With r2SCAN, we obtain for the half-Heusler ZrNiGe(100) surface (F-43m) (spin-unpolarized) a surface energy of 2.1 J m-2. Calculations on ZnGeAs2 (Pbam) with r²SCAN+rVV10 yield a B0 of 69 GPa. With r2SCAN, we obtain for SiP (P4_2/m) a formation energy per atom of -0.2 eV per atom. As measured, SiP (Cmc21) has a formation enthalpy of -62 kJ/mol (298 K, relative to white phosphorus). Calculations on delafossite CuCoO2 (temperature: 300, mass of: Co, mass: 192.2) with Boltzmann equation in r²SCAN, with Co's mass set to 192.2 yield a r2SCAN Boltzmann-transport lattice thermal conductivity κ_lat at 300 K, averaged over x, y and z, with the mass of one element artificially changed of 85.18 W/mK, a maximum directional κL at 300 K from the r2SCAN phonon Boltzmann transport equation with one element's mass modified of 93.17 W/mK, a r2SCAN BTE phonon thermal conductivity κph in the direction of poorest heat conduction at 300 K, with one element assigned a different mass of 69.21 W/mK, a ratio of maximum to minimum directional lattice thermal conductivity at 300 K from the Boltzmann transport equation with r2SCAN and an altered atomic mass for one element of 1.35, a direction-averaged κL at 300 K without isotope scattering (r2SCAN phonon BTE, modified atomic mass for one element) of 86.47 W/mK and an average phonon linewidth-to-frequency ratio at 300 K from the r2SCAN Boltzmann transport equation with the mass of one element modified of 0.78 %. With r2SCAN, we obtain for the (011) surface of GdFeCoNi3 (Amm2) a surface energy of 1.8 J m-2. Calculations on TiFe4Co4ZnGa2 (I-4m2) with r2SCAN yield a B0 of 135 GPa. Calculations on LiCu2TaTe4 (P-42m) with HSE06 yield a calculated electronic band gap of 1.6 eV. With r²SCANh, we obtain for ZnTiMoO6 (P21212) a total magnetic moment per atom of 0.0 μB per atom.